WVSr2O6 (C2/m, monoclinic)
functional: r2SCAN+U
B/G ratio: 2.08
compressional wave velocity: 6.45 km s⁻¹
vt: 3.49 km s⁻¹
average acoustic velocity: 3.89 km s⁻¹
characteristic Debye temperature Θ: 502 K
glass limit of κ_lat: 1.4 W/m·K